We ran PET-OMat-S (machine-learned potential) on MnCdSe₂ (Cm) (-0.8% biaxial strain in the (001) plane) and found that its volume is 27.5 Å³ per atom.
We ran rev-vdW-DF2 on Pt₂VSe₃Te₃ (Cm) and found that its energy of formation is -0.33 eV per atom.
We ran r²SCAN on Ti₂N₂Se (P3̄m1) and found that its volume is 12.8 Å³ per atom.
We ran MACE-MPA-0 (machine-learned potential) on AlCuPt₂ (P2/m) (-1% uniaxial strain along [001]) and found that its energy relative to the unstrained cell is 0.647 meV/atom and its uniaxial stress, positive in tension is -1.407 GPa.